Simulation summary

1. CaCu₆Ga₂ in No. 123: r²SCAN bulk modulus 98 GPa
2. TiFe2Sn in P4/mmm: r²SCAN bulk modulus 198 GPa
3. Ti₄AsSb₂Bi in No. 10: MACE-MPA-0 (machine-learned potential) bulk modulus 84 GPa
4. Y3AsS in P21/m: PET-MAD-S 1.6 (machine-learned potential) bulk modulus 68 GPa
5. MgCd3SeTe3 in Amm2: PET-MAD-S 1.6 (machine-learned potential) bulk modulus 39 GPa
6. Y4CuSeS2 in P2/m: MACE-MPA-0 (machine-learned potential) bulk modulus 73 GPa
7. WPd4 in I4/m: EAM (force field) bulk modulus 159 GPa
8. NbTaGe in No. 129: PET-OMat-S (machine-learned potential) bulk modulus 172 GPa
9. AuPd₂InSn₄ in No. 164: MACE-MPA-0 (machine-learned potential) bulk modulus 68 GPa
10. Si13C in I-4m2: PET-OMat-S (machine-learned potential) bulk modulus 95 GPa
11. Ne in No. 194, under 1.5 GPa pressure: r2SCAN+D3(BJ) bulk modulus 14 GPa [measured: Ne (fcc, Fm-3m) at ambient pressure: bulk modulus 1.1 GPa]
12. CoRh2Se2O2 in Imma: PET-OMAD-S (machine-learned potential) bulk modulus 162 GPa
13. MgCd₅S₆ in No. 21: r²SCAN bulk modulus 61 GPa
14. Ir7Ni2 in P-31m, on the lattice of Co7Ni2: r²SCAN bulk modulus 959 GPa
15. Na₂HgSnSSe₃ in No. 8: r²SCAN bulk modulus 25 GPa
16. Pt₅PbGe in No. 123: GGA-PBEsol bulk modulus 204 GPa
17. TaWV₂C₄ in No. 12, lattice parameters set to ZrWV₂C₄ values: PET-OMat-S (machine-learned potential) bulk modulus 253 GPa
18. TaNbSe₅ in No. 12: MACE-MPA-0 (machine-learned potential) bulk modulus 27 GPa
19. FrKCuAuTe₂ in No. 156: PET-MAD-S 1.6 (machine-learned potential) bulk modulus 29 GPa
20. CdGe₂ in No. 166: r²SCAN bulk modulus 55 GPa
21. InB₃N₄ in No. 8: PET-OMat-S (machine-learned potential) bulk modulus 207 GPa
22. half-Heusler ScNiSb: SevenNet-0 (machine-learned potential) bulk modulus 97 GPa
23. C₁₂H₁₀I₂CdN₂O₄ in No. 2: rVV10 bulk modulus 13 GPa
24. Au₃Li₇ in No. 12, lattice parameters set to Au₃Ag₇ values: PET-OMAD-S (machine-learned potential) bulk modulus 25 GPa